Calculated properties

amorphous SiO2 with 4.1 OH per nm², tricarbonyl(1,3-cyclohexadiene)ruthenium adsorbed on a full inhibitor layer of bis(dimethylamino)dimethylsilane (bound by SiMe2(NMe2)2 + H* → SiC4H12N* + C2H7N; 2.1 per nm²), 1.45 nm² cell by r2SCAN+rVV10 (remark: one patch of a glass that a learned potential made; the slab has a lower form) => shortest distance from the molecule's O to an inhibitor's H 2.49 Å, height of the precursor's Ru above the undisturbed layer's top heavy atom 1.3 Å, net Bader charge of the adsorbed molecule -0.02 e
clean tungsten (110) surface, Mo(CO)6 adsorbed on a full inhibitor layer of thiophene (bound by thiophene → C4H4S*; 2.7 per nm²), 1.48 nm² of surface per supercell by r2SCAN+rVV10 => shortest distance from the molecule's O to an inhibitor's H 2.45 Å, height of the precursor's Mo above the undisturbed layer's top heavy atom 3.3 Å, net Bader charge of the adsorbed molecule -0.05 e